Q: What does r2SCAN give for W replacing Ru at the Σ9 (221) symmetric tilt boundary about [1-10] in CsCl-type RuAl (solute on the Ru site 2.9 Å away from the interface plane, boundary area of 0.80 nm² per solute atom) (remark: not checked against measurements)?
A: The segregation energy from a substitutional site in bulk RuAl (negative if bound) is -1.06 eV.

Q: What does HSE06 on r2SCAN geometries give for interstitially incorporated Y in amorphous AlN (averaged over cells with only the lowest-energy site of each counted) (remark: not checked against measurements; a learned potential made the glass; a charge between them is left out, as it didn't stay on the guest)?
A: The transition level above valence band (+3/+1) is 1.63 eV.